Calculated properties

CHOH(a) → CH(a) + OH(a) at the Al-terminated NiAl(100) surface by rev-vdW-DF2 (remark: not checked against measurements) -> reaction energy E_rxn, non-interacting separate adsorbates -2.07 eV
CH3CH2CH2CH(ads) → CH3CH2CH2C(ads) + H(ads) on Al/Cu-terminated η2-CuAl(001) in the b < c < a axis setting by RPBE//rev-vdW-DF2 (remark: not checked against measurements) -> reaction energy E_rxn, non-interacting separate adsorbates 0.67 eV